Calculated properties

Calculations on Sn$_{2}$GeC$_{3}$N$_{8}$ (Pm) with PBE yield a mean distance from C to its 4 nearest neighbours of 1.578 Å.

With PBE, we obtain for SnSi$_{4}$C$_{5}$ (Cm) a mean distance from C to its 4 nearest neighbours of 1.960 Å.